Computed values

cubic AuCs (Fm-3m)
functional: r²SCAN+rVV10
net magnetization: 0.00 μB per atom

KNiO2 (P212121)
functional: r²SCAN+U
site magnetic moment (max.): 1.80 Bohr magnetons
saturation magnetisation μ_0M_s: 0.00 T
energy advantage of parallel spin alignment over the best alternative arrangement: -175.5 meV per magnetic atom